Formula & Space group & System & Theory & Remark & Surface energy γ [J/m2] \\
\hline
CoGa$_{2}$Ti(001) slab & #63 & thickness t = 9.2 Å & LDA & doubtful: it includes the strain energy of another functional's geometry & 2.25 \\
CaPb$_{4}$S$_{5}$(010) slab & #71 & thickness t = 8.8 Å & r2SCAN & - & 0.33 \\